Simulation summary

Sr2Hf2Pb2Bi (Cc, #9) / PBE / shortest Bi nearest-neighbour distance 3.024 Å / longest Bi bond length in the first coordination shell 3.402 Å